Formula; Symmetry; Case; Method; Remark; Result
cubic Laves phase Zn2Zr; -; point defect In(Zn), site fraction 1/16; r2SCAN+rVV10; doubtful; N(E) within ~0.4 eV of EF 0.881 states/eV per atom
WMoN2; Pmm2; neutral N vacancy (next to 2 Mo and 4 W), 32-atom cell; DFT (r2SCAN); -; N(E) within ~0.4 eV of EF 0.461 states/eV per atom
Pt7Au; Fm-3m; -; DFT (r2SCAN); -; "N(E) within ~0.4 eV of EF 1.222 states/eV per atom; Γ-point frequency of the computational cell's topmost phonon branch 194.2 cm⁻¹"
hafnium scandium nitride (HfSc3N4); #221; point defect C(N) (next to 2 Hf and 4 Sc), site fraction 1/16; DFT (PBE); -; N(E) within ~0.4 eV of EF 0.135 states/eV per atom
MgAg2La intermetallic; #225; -; DFT (r2SCAN); -; N(E) within ~0.4 eV of EF 0.706 states/eV per atom
GeSi6C6Sn; Cm; neutral C vacancy (site 5 of 6), 42-atom cell; DFT (PBE); -; N(E) within ~0.4 eV of EF 0.193 states/eV per atom
zincblende SnGe; -; point defect In(Sn), site fraction 1/16; DFT (r2SCAN); doubtful; N(E) within ~0.4 eV of EF 0.118 states/eV per atom
hafnium zirconium nitride (HfZrN2); #2; neutral point defect V(N) (next to 2 Hf and 4 Zr), periodic cell with 32 atoms; rev-vdW-DF2; -; N(E) within ~0.4 eV of EF 0.332 states/eV per atom
Mo3NbSe5Te3; #156; -; DFT (r2SCAN); -; "N(E) within ~0.4 eV of EF 0.236 states/eV per atom; largest on-site spin moment 0.000 Bohr magnetons"
TiW6 intermetallic; #69; -; DFT (PBE); -; N(E) within ~0.4 eV of EF 0.612 states/eV per atom
tantalum niobium carbide (Ta3NbC4); #187; -; rSCAN; doubtful; N(E) within ~0.4 eV of EF 0.380 states/eV per atom
AlInNSb; #160; point defect Se(N), with 14.3% selenium; DFT (PBEsol); -; N(E) within ~0.4 eV of EF 0.229 states/eV per atom